DFT results

Task: estimate the DFT-PBEsol result for Zn on the Ge site (site 2 of 3) in orthorhombic Y2AgNi3Ge4 in C222 (1 in 12).
Answer: a-axis length 5.754 angstrom, lattice parameter b 5.770 angstrom, lattice parameter c 9.807 angstrom, mean dopant–neighbour distance over the 4 closest atoms 2.395 angstrom and volumetric strain based on volume per atom -0.082 %

Q: What does PET-OMat-S (machine-learned potential) give for Br on the Se site in tetragonal BeAg2GeSe4 in I-4 (1 in 16)?
A: The energy of substitution is 0.2 eV.